{"compound": "Ba2ScAg3Sb4", "space_group": "P-4m2", "method": "r²SCAN+rVV10", "Bader volume averaged over Ba sites [Å³]": 28.4, "Bader volume averaged over Sc sites [Å³]": 14.4, "Bader volume averaged over Ag sites [Å³]": 23.3, "Bader volume averaged over Sb sites [Å³]": 34.0}